Ga$_2$Zn$_2$CaBa (P$\bar{3}$m1)
functional: PBEsol
ρλ figure of merit for basal-plane transport: 20.62 10⁻¹⁶ Ω m²
bulk resistivity × MFP, c direction: 23.50 10⁻¹⁶ Ω m²
ν$_{VRH}$: 0.219
polycrystalline longitudinal elastic wave velocity v$_l$: 4.114 km s⁻¹
polycrystalline shear wave velocity: 2.469 km s⁻¹
elastic Debye temperature θ$_D$: 284.2 K

Ru$_2$PtTi (P4/mmm)
functional: r2SCAN
ρλ figure of merit for basal-plane transport: 5.798 10⁻¹⁶ Ω m²
bulk resistivity × MFP, c direction: 6.684 10⁻¹⁶ Ω m²

SnLaMg (P6$_3$/mmc)
functional: PBEsol
ρλ figure of merit for basal-plane transport: 32.40 10⁻¹⁶ Ω m²
bulk resistivity × MFP, c direction: 12.84 10⁻¹⁶ Ω m²
ν$_{VRH}$: 0.219
polycrystalline longitudinal elastic wave velocity v$_l$: 4.267 km s⁻¹
polycrystalline shear wave velocity: 2.558 km s⁻¹
elastic Debye temperature θ$_D$: 281.9 K

NiTeSe (P3m1)
functional: r2SCAN
ρλ figure of merit for basal-plane transport: 17.05 10⁻¹⁶ Ω m²
bulk resistivity × MFP, c direction: 16.55 10⁻¹⁶ Ω m²

ZnPdYGe$_2$ (I$\bar{4}$m2)
functional: PBEsol
ρλ figure of merit for basal-plane transport: 20.50 10⁻¹⁶ Ω m²
bulk resistivity × MFP, c direction: 25.29 10⁻¹⁶ Ω m²
ν$_{VRH}$: 0.297
polycrystalline longitudinal elastic wave velocity v$_l$: 4.857 km s⁻¹
polycrystalline shear wave velocity: 2.611 km s⁻¹
elastic Debye temperature θ$_D$: 333.9 K

Y$_3$AsS$_2$ (P$\bar{3}$m1)
functional: PBEsol
ρλ figure of merit for basal-plane transport: 14.72 10⁻¹⁶ Ω m²
bulk resistivity × MFP, c direction: 18.89 10⁻¹⁶ Ω m²
ν$_{VRH}$: 0.256
polycrystalline longitudinal elastic wave velocity v$_l$: 5.684 km s⁻¹
polycrystalline shear wave velocity: 3.257 km s⁻¹
elastic Debye temperature θ$_D$: 387.5 K

Pd$_3$ScAl$_2$ (P4/mmm)
functional: PBEsol
ρλ figure of merit for basal-plane transport: 8.602 10⁻¹⁶ Ω m²
bulk resistivity × MFP, c direction: 19.52 10⁻¹⁶ Ω m²
ν$_{VRH}$: 0.363

TaRuAl (I4mm)
functional: r2SCAN
ρλ figure of merit for basal-plane transport: 28.29 10⁻¹⁶ Ω m²
bulk resistivity × MFP, c direction: 19.11 10⁻¹⁶ Ω m²

AgY$_3$Mg$_2$ (P4/mmm)
functional: PBEsol
ρλ figure of merit for basal-plane transport: 16.29 10⁻¹⁶ Ω m²
bulk resistivity × MFP, c direction: 20.70 10⁻¹⁶ Ω m²
ν$_{VRH}$: 0.293
polycrystalline longitudinal elastic wave velocity v$_l$: 4.246 km s⁻¹
polycrystalline shear wave velocity: 2.298 km s⁻¹
elastic Debye temperature θ$_D$: 260.4 K

AlNi$_2$Nb (P4/mmm), lattice parameters set to NbPd$_2$Al values
functional: r2SCAN+rVV10
ρλ figure of merit for basal-plane transport: 7.080 10⁻¹⁶ Ω m²
bulk resistivity × MFP, c direction: 12.22 10⁻¹⁶ Ω m²

Ag (silver), -1.5% (111) biaxial strain
functional: LDA
ρλ figure of merit for basal-plane transport: 8.415 10⁻¹⁶ Ω m²
bulk resistivity × MFP, c direction: 8.577 10⁻¹⁶ Ω m²

AlZr$_2$Hf (I4/mmm)
functional: r2SCAN
ρλ figure of merit for basal-plane transport: 10.91 10⁻¹⁶ Ω m²
bulk resistivity × MFP, c direction: 31.37 10⁻¹⁶ Ω m²